DFT results

crystal; space group; system; theory; tensile modulus at low strain [GPa]
aluminum phosphide; F-43m; under uniaxial tension along [100], all other stress components relaxed; r2SCAN; 94
pentatungsten trisilicide; I4/mcm; W₅Si₃ structure, under uniaxial tensile stress along [110]; r2SCAN; 422
tungsten disilicide; I4/mmm; C11b phase, under uniaxial tensile stress along [111]; r2SCAN; 532
nickel monoaluminide; Pm-3m; under uniaxial tension along [221], all other stress components relaxed; r2SCAN; 268
Ni2Al3; P-3m1; D513 structure, in tension along [0001], other stresses relaxed; r2SCAN; 298
hafnium disulfide; P-3m1; 1T, uniaxial stress, tensile along [2-1-10], other stress components fully relaxed; r2SCAN+rVV10; 146